DFT results

## cassiterite (SnO2), Re replacing Sn, ground-state structure at each charge state q
DD-r2SCAN results
remark: the supercell may bias an open shell's anisotropy; not checked against measurements
strain derivative of the defect formation energy, dE_f/dε, for biaxial tension in the (001) plane, q = +2, E_F at the VBM: 119 meV/%
linear coefficient of E_f(ε) for uniaxial stress in the [100] direction, ε > 0 in tension, charge state +2, ε_F at the VBM: 24 meV/%

## α-Al2O3 (R-3c, #167), C substitutional on O adjacent to a F substitutional on O (C_O–F_O), lowest-energy configuration for each charge state
HSE06 hybrid DFT results
remark: the supercell may bias an open shell's anisotropy; not checked against measurements
slope of the defect formation energy versus biaxial strain in the (001) plane (tensile positive) for charge state 0: -178 meV/%
lowest slope of formation energy vs. tensile strain among defect orientations, uniaxial stress along [100], charge 0: -73 meV/%
highest slope of formation energy vs. tensile strain among defect orientations, uniaxial stress along [100], charge 0: -49 meV/%

## cubic CaF2, Y substitutional on Ca adjacent to the F self-interstitial (Y_Ca–F_i), lowest-energy configuration for each charge state
r2SCAN meta-GGA results
remark: the supercell may bias an open shell's anisotropy; not checked against measurements
minimum dE_f/dε over defect orientations for biaxial tensile strain in the (001) plane, q = +1, E_F at the VBM: -52 meV/%
largest (most positive) strain derivative of the formation energy among defect orientations, (001) biaxial tension, charge state +1, Fermi level at the valence band maximum: -47 meV/%
strain sensitivity of the defect formation energy under [110] uniaxial tensile stress, signed minimum over orientations (q = +1, Fermi level at VBM): -30 meV/%
max. dE_f/dε over orientations (uniaxial stress ∥ [110], tensile ε > 0, q = +1, E_F = E_VBM): 5 meV/%

## hexagonal La2O3 (P-3m1, #164), Zr substitutional on La adjacent to an O-site vacancy (Zr_La–V_O), lowest-energy configuration for each charge state
HSE06 hybrid DFT results
remark: not checked against measurements
strain derivative of the defect formation energy, dE_f/dε, for biaxial tension in the (001) plane, q = +3, E_F at the VBM: 151 meV/%
strain sensitivity of the defect formation energy under [100] uniaxial tensile stress, signed minimum over orientations (q = +3, Fermi level at VBM): 24 meV/%
max. dE_f/dε over orientations (uniaxial stress ∥ [100], tensile ε > 0, q = +3, E_F = E_VBM): 29 meV/%

## β-N4Si3 (P63/m, #176), Al substitutional on Si adjacent to a Mg substitutional on Si (Al_Si–Mg_Si), lowest-energy configuration for each charge state
DD-r2SCAN results
remark: the supercell may bias an open shell's anisotropy; not checked against measurements
slope of the defect formation energy versus biaxial strain in the (001) plane (tensile positive) for charge state 0: -386 meV/%
lowest slope of formation energy vs. tensile strain among defect orientations, uniaxial stress along [100], charge 0: -219 meV/%
highest slope of formation energy vs. tensile strain among defect orientations, uniaxial stress along [100], charge 0: -56 meV/%

## monoclinic HfO2, N substitutional on O adjacent to a Nb substitutional on Hf (N_O–Nb_Hf), lowest-energy configuration for each charge state
r2SCAN meta-GGA results
remark: the supercell may bias an open shell's anisotropy; not checked against measurements
strain derivative of the defect formation energy, dE_f/dε, for biaxial tension in the (001) plane, q = -1, E_F at the VBM: -37 meV/%
linear coefficient of E_f(ε) for uniaxial stress in the [100] direction, ε > 0 in tension, charge state -1, ε_F at the VBM: -55 meV/%

## zircon-type HfO4Si, Si antisite on the Hf site adjacent to a Si antisite on the Hf site (Si_Hf–Si_Hf), lowest-energy configuration for each charge state
HSE06 hybrid DFT results
remark: the supercell may bias an open shell's anisotropy; not checked against measurements
strain derivative of the defect formation energy, dE_f/dε, for biaxial tension in the (001) plane, q = +1, E_F at the VBM: -117 meV/%
strain sensitivity of the defect formation energy under [100] uniaxial tensile stress, signed minimum over orientations (q = +1, Fermi level at VBM): -60 meV/%
max. dE_f/dε over orientations (uniaxial stress ∥ [100], tensile ε > 0, q = +1, E_F = E_VBM): -51 meV/%

## rhombohedral AlLaO3, Ni substitutional on Al (Ni_Al), lowest-energy configuration for each charge state
DD-r2SCAN results
remark: rough, as the host's stress is far from linear; the supercell may bias an open shell's anisotropy; not checked against measurements
strain derivative of the defect formation energy, dE_f/dε, for biaxial tension in the (001) plane, q = -1, E_F at the VBM: -166 meV/%
linear coefficient of E_f(ε) for uniaxial stress in the [100] direction, ε > 0 in tension, charge state -1, ε_F at the VBM: -39 meV/%

## alpha-quartz O2Si (P3221, #154), S substitutional on O adjacent to a Sn substitutional on Si (S_O–Sn_Si), lowest-energy configuration for each charge state
HSE06 hybrid DFT results
remark: the supercell may bias an open shell's anisotropy; not checked against measurements
strain derivative of the defect formation energy, dE_f/dε, for biaxial tension in the (001) plane, q = -1, E_F at the VBM: -181 meV/%
strain sensitivity of the defect formation energy under [100] uniaxial tensile stress, signed minimum over orientations (q = -1, Fermi level at VBM): -114 meV/%
max. dE_f/dε over orientations (uniaxial stress ∥ [100], tensile ε > 0, q = -1, E_F = E_VBM): -45 meV/%

## cubic Y2O3 (Ia-3), Al on Y's site next to a vacancy of O, in its lowest form at each charge
DD-r2SCAN results
remark: the supercell may bias an open shell's anisotropy; not checked against measurements
minimum dE_f/dε over defect orientations for biaxial tensile strain in the (001) plane, q = +1, E_F at the VBM: 130 meV/%
largest (most positive) strain derivative of the formation energy among defect orientations, (001) biaxial tension, charge state +1, Fermi level at the valence band maximum: 154 meV/%
strain sensitivity of the defect formation energy under [110] uniaxial tensile stress, signed minimum over orientations (q = +1, Fermi level at VBM): 26 meV/%
max. dE_f/dε over orientations (uniaxial stress ∥ [110], tensile ε > 0, q = +1, E_F = E_VBM): 79 meV/%

## sinoite (N2OSi2), oxygen–silicon divacancy (V_O–V_Si), lowest-energy configuration for each charge state
DD-r2SCAN results
remark: the supercell may bias an open shell's anisotropy; not checked against measurements
strain derivative of the defect formation energy, dE_f/dε, for biaxial tension in the (001) plane, q = -1, E_F at the VBM: -120 meV/%
linear coefficient of E_f(ε) for uniaxial stress in the [100] direction, ε > 0 in tension, charge state -1, ε_F at the VBM: 2 meV/%

## β-Ga2O3 (C2/m), Fe on Ga's site next to Mg on Ga's site, in its lowest form at each charge
HSE06 hybrid DFT results
remark: the supercell may bias an open shell's anisotropy; not checked against measurements
strain derivative of the defect formation energy, dE_f/dε, for biaxial tension in the (001) plane, q = +1, E_F at the VBM: 16 meV/%
linear coefficient of E_f(ε) for uniaxial stress in the [100] direction, ε > 0 in tension, charge state +1, ε_F at the VBM: 12 meV/%

## ordered Hf0.5Zr0.5O2 (Pc, #7), Sc substitutional on Hf adjacent to a W substitutional on Hf (Sc_Hf–W_Hf), alloy with ordered site occupancies, energetically preferred defect structure taken separately for each charge
HSE06 hybrid DFT results
remark: the supercell may bias an open shell's anisotropy; not checked against measurements
strain derivative of the defect formation energy, dE_f/dε, for biaxial tension in the (001) plane, q = -1, E_F at the VBM: 47 meV/%
linear coefficient of E_f(ε) for uniaxial stress in the [100] direction, ε > 0 in tension, charge state -1, ε_F at the VBM: 44 meV/%